Simulation summary

| compound | symmetry | functional | calculated energy gap [eV] |
|---|---|---|---|
| CrMg₂N₃ | C2/c | SOGGA | 0.00 |